Calculated properties

r2SCAN+rVV10 run on As2GeLa6Se3 in C2/m, #12 finished: volume = 29.1 Å³ per atom
DFT (r2SCAN) run on Sc4Zn2In5 in P2/m (remark: metallic, and in good metals electrons carry most of the heat) finished: ratio of bulk to shear moduli (K/G) = 1.98, longitudinal elastic wave velocity (v_l) = 4.37 km s⁻¹, transverse speed of sound = 2.40 km s⁻¹, average sound velocity = 2.67 km s⁻¹, T_D = 287 K, minimum lattice thermal conductivity κ_min = 0.66 W m-1 K-1
r2SCAN+rVV10 run on NiSe5Ta in Cmcm, #63 finished: C11 = 142 GPa, C12 = 12.0 GPa, C13 = 35.9 GPa, C22 = 38.1 GPa, C23 = 19.0 GPa, C33 = 151 GPa
DFT (r2SCAN) run on NbNiRhRu in Pmmm, #47 finished: volume scaling exponent of the magnetic moment = 18.2, bulk modulus = 259 GPa
r2SCAN+rVV10 run on GeI2Y2 in R-3m, #166 finished: mean atoms-in-molecules (AIM) charge on Y = 1.78 e, mean atoms-in-molecules (AIM) charge on Ge = -2.13 e, mean atoms-in-molecules (AIM) charge on I = -0.72 e
r2SCAN + SOC run on ordered Cs0.6Rb0.4H in C2/m, #12 finished: energy separation of the spin-split valence bands = 0.00 meV, linear-in-k valence-band spin-splitting parameter = 0.00 eV Å, conduction-electron spin splitting = 0.00 meV, spin-splitting coefficient α for conduction electrons = 0.00 eV Å
DFT (r2SCAN) run on Eu2BiS4 in Pnma finished: C44 = 38.2 GPa, C55 = 27.7 GPa, C66 = 34.1 GPa
DFT (r2SCAN) run on Gd4InRh in F-43m, #216 finished: volume = 27.2 Å³ per atom
r2SCAN+U run on Mg2V3O8 in P63mc finished: C11 = 304 GPa, C12 = 117 GPa, C13 = 92.6 GPa, C33 = 198 GPa, C44 = 50.2 GPa
r2SCAN+rVV10 run on Cl6CsKRh in P312, #149 finished: energy above the hull (EAH) = 130 meV/atom, cohesion energy = 3.12 eV per atom, mass density = 2.62 g/cm^3
DFT (r2SCAN) run on Al3Au4CuSr2 in P-4m2, #115 finished: DOS at the Fermi level = 0.47 per eV per atom
r2SCAN+rVV10 run on C2H6KNO4S2 in P2_1/c, #14 finished: energy above the hull (EAH) = 211 meV/atom, cohesion energy = 4.03 eV per atom, mass density = 1.98 g/cm^3